When CdThF6 (space group Fm-3m) is calculated with HSE06 hybrid DFT, the average volume per atom is 22.3 A^3/atom. When Ti3FeIrGa3 (space group P-6, hexagonal) is calculated with BEEF-vdW, the average volume per atom is 15.3 A^3/atom. We ran DFT (PBEsol) on NaCaBi (space group F-43m, cubic) and found that its incompressibility is 26 GPa. When Al2Cl2IBr3 (space group P1, triclinic) is calculated with r2SCAN+D3(BJ), the formation energy per atom is -1.48 eV/atom. When Bi2S2Te (space group I4/mmm, tetragonal) is calculated with SG4, the lowest q = 0 optical phonon frequency ν_opt (minus sign if imaginary) is -44.89 cm⁻¹. We ran DFT (PBEsol) on palladium sulfate (space group C2/c, monoclinic) and found that its Debye temperature from elastic constants is 240.7 K. We ran r2SCAN meta-GGA on ZrVNb2N4 (space group Pmm2) (on the lattice of ZrTaNb2N4) and found that its ⟨dNN⟩ is 2.200 Å and its average of the 6 shortest interatomic distances from the V site is 2.192 Å. We ran DFT (PBEsol) on ZnSnSe (space group P3m1, trigonal) and found that its incompressibility is 58 GPa.